Calculated properties

hydroxylated monoclinic HfO2(001), with 7.6 bridging OH per nm², after replacing 3.8 OH per nm² by Br, 1.05 nm² cell by HSE06//r²SCAN+rVV10 -> HOMO level of the slab's upper half relative to vacuum -7.91 eV, conduction band minimum of the slab's upper half relative to vacuum -2.97 eV
rearranged form of amorphous Si3N4 with F and NH, after replacing 1.7 N per nm² by 3 F each, 1.16 nm² surface cell by r²SCAN+rVV10 (remark: a rebuilt layer, which a real surface needn't reach; one patch of a glass that a learned potential made) -> HOMO level of the slab's upper half relative to vacuum -6.63 eV, conduction band minimum of the slab's upper half relative to vacuum -2.19 eV
AlN(10-10), with one F on each top Al and one H on each top N, after replacing 2.2 N per nm² by 3 F each, 0.93 nm² surface cell by r²SCAN+rVV10 (remark: a rebuilt layer, which a real surface needn't reach) -> HOMO level of the slab's upper half relative to vacuum -7.33 eV, conduction band minimum of the slab's upper half relative to vacuum -3.28 eV
initially bare amorphous InGaZnO4, after replacing 3.4 O per nm² by 2 Cl each, 1.16 nm² cell by HSE06//r²SCAN+rVV10 (remark: a rebuilt layer, which a real surface needn't reach; one patch of a glass that a learned potential made) -> HOMO level of the slab's upper half relative to vacuum -8.42 eV, conduction band minimum of the slab's upper half relative to vacuum -5.46 eV
reconstructed fluorinated (010) surface of β-Ga2O3, with F in terminal and bridging sites, following adsorption of 2.9 HF per nm², 1.37 nm² surface cell by r²SCAN+rVV10 (remark: a rebuilt layer, which a real surface needn't reach) -> HOMO level of the slab's upper half relative to vacuum -8.39 eV, conduction band minimum of the slab's upper half relative to vacuum -5.02 eV
hydroxylated anatase TiO2(001) [4.7 terminal OH nm⁻², 0.8 OH nm⁻² → Cl], 1.28 nm² surface cell by r²SCAN+rVV10 (remark: a rebuilt layer, which a real surface needn't reach) -> HOMO level of the slab's upper half relative to vacuum -8.24 eV, conduction band minimum of the slab's upper half relative to vacuum -5.43 eV
Si(111), with one H on each top Si atom, 1.15 nm² cell by HSE06//r²SCAN+rVV10 -> HOMO level of the slab's upper half relative to vacuum -5.15 eV, conduction band minimum of the slab's upper half relative to vacuum -3.44 eV